DFT results

We ran PBEsol + Kubo-Greenwood on a random distribution of W on the Ir sublattice of cubic iridium (space group Fm-3m) (defect-to-lattice-site ratio 5.8:100, frozen ions, orientationally averaged) (remark: spin-orbit coupling, which is left out, would probably raise it) and found that its ρ_0 is 12.3 μΩ·cm and its residual resistivity per unit defect concentration is 2.1 μΩ cm per % of sites.
When amorphous Ru48Al12C40 (melt-quenched, atoms at rest) is calculated with r²SCAN + Kubo-Greenwood on PBEsol geometries (remark: this method missed its lab check on glasses; some light atoms bonded to each other; a learned potential made the glass), the ρ_res is 258 μΩ·cm.
We ran PBEsol + Kubo-Greenwood on structurally amorphous Ni45Al30C25 (melt-and-quench structure, atoms held fixed) (remark: the same calculation in r2SCAN missed its lab check on glasses; some light atoms bonded to each other; not fully relaxed; a learned potential made the glass) and found that its ρ_res is 195 μΩ·cm.
We ran LDA + Kubo-Greenwood on PBEsol geometries on randomly placed Co atoms on Ti sites in TiSi2 (space group Fddd) (11.9 per 100 lattice sites, or 36% of the Ti sites, atoms at rest, averaged over directions) and found that its ρ_0 is 222 μΩ·cm and its residual resistivity per unit defect concentration is 19 μΩ cm per % of sites.
When a random distribution of In on the Ta sublattice of cubic elemental tantalum (space group Im-3m) (defect-to-lattice-site ratio 12.0:100, frozen ions, orientationally averaged) is calculated with r²SCAN + Kubo-Greenwood on PBEsol geometries, the ρ_0 is 79.8 μΩ·cm and the residual resistivity per unit defect concentration is 6.6 μΩ cm per % of sites.
When randomly distributed O interstitials in cubic Mo3Al (space group Pm-3n) (defect-to-lattice-site ratio 12.0:100, frozen ions, orientationally averaged) is calculated with r²SCAN + Kubo-Greenwood on PBEsol geometries (remark: not checked against measurements), the ρ_0 is 137 μΩ·cm and the residual resistivity per unit defect concentration is 11 μΩ cm per % of sites.
We ran LDA + Kubo-Greenwood on PBEsol geometries on a random distribution of F on the Al sublattice of cubic aluminium (space group Fm-3m) (defect-to-lattice-site ratio 2.9:100, frozen ions, orientationally averaged) (remark: many defects may have changed form on relaxing) and found that its ρ_0 is 8.6 μΩ·cm and its residual resistivity per unit defect concentration is 3.0 μΩ cm per % of sites.
When a random distribution of Ru on the Cu sublattice of tetragonal copper dialuminide (space group I4/mcm) (36% of Cu sites, equivalent to 11.9 per 100 total lattice sites, no thermal vibrations, isotropic average) is calculated with r²SCAN + Kubo-Greenwood on PBEsol geometries, the ρ_0 is 58.2 μΩ·cm and the residual resistivity per unit defect concentration is 4.9 μΩ cm per % of sites.